DFT results

Formula, Symmetry, Case, Functional, Remark, Result
tetragonal SnIn2ZnEu, "I4mm, #107", -, r²SCAN+rVV10, the magnetic order is undecided, largest local moment 6.93 μB; saturation magnetization 0.64 T; absolute spin polarisation at the Fermi level 12 %; E(lowest non-FM order) − E(FM) 1 meV per magnetic atom
monoclinic HgAg2Se2, "C2/m, #12", -, DFT (r2SCAN), -, cell volume per atom 26 Å³ per atom
tetragonal SrNi2As2O8, "I4_1cd, #110", -, r²SCAN+U, -, magnetic moment 0.0 Bohr magnetons per atom
tetragonal Ta5Te2, "I4/mmm, #139", -, r²SCAN+rVV10, -, formation energy -0.2 eV per atom
LiBiMgO4, Imma, "neutral Bi vacancy, Bi-rich", DFT (r2SCAN), -, defect formation enthalpy ΔHf 7.0 eV
K2Y4Cu4Se9, C2/m, -, r²SCAN+rVV10, -, bulk modulus B 53 GPa
orthorhombic NbHfC, "Pmn2_1, #31", -, DFT (r2SCAN), -, bulk modulus B 208 GPa
monoclinic Sc6Te5S, "C2/m, #12", -, DFT (r2SCAN), -, cell volume per atom 24 Å³ per atom